Simulation summary

| formula | system | method | remark | result |
|---|---|---|---|---|
| a-In-Zn-O (cation ratio In:Zn = 1:1) | Zn atom (neighbours O at 1.93, 1.96, 2.00 and 2.01 Å; nearest metal Zn at 2.79 Å; 2.26 Å from the defect) at an O vacancy (charge +2; the missing O was bonded to 1 In and 3 Zn; nearest metals Zn at 2.3 Å, Zn at 2.3 Å, Zn at 2.5 Å, In at 2.5 Å and Zn at 3.0 Å) | r²SCAN ΔSCF | not checked against measurements; a learned potential made the glass; without the cell's charged background, about 0.2 eV higher per unit of positive charge | Zn 2p core-level binding energy shift relative to the Zn average in the defect-free film 0.33 eV |
| gaseous InMe3 | name: trimethylindium (TMIn) | binary-encounter-Bethe (BEB) theory on Hartree-Fock orbitals with an ωB97M-V threshold | not checked against measurements | maximum of the total ionization cross section σ_ion(E) for electron collisions 13.6 Å²; electron kinetic energy at the ionisation cross-section peak (E_peak) 72 eV |